At the DFT-r2SCAN level, a hexagonal SrPt<sub>2</sub>Ge(10-10) slab (#194) (slab thickness = 7.5 Å) shows a mean distance to the nearest neighbour of 2.613 Å, a distance between the film's outermost nuclei of 5.987 Å and a shortest distance between two atoms of 2.446 Å.
According to SG4, Mg substituting for In in Ta3In (Pm-3n) (1 in 8) has a density of states within about 0.4 eV of the Fermi level of 1.224 states/eV per atom.
According to AM05, orthorhombic Hf<sub>3</sub>Co<sub>4</sub>Si<sub>4</sub> (#71) has a density of states within about 0.4 eV of the Fermi level of 0.649 states/eV per atom.
At the DFT (LDA) level, the (100) surface of RbAuSe (Cmcm) (13.5 Å film) shows an ionization potential of 4.6 eV.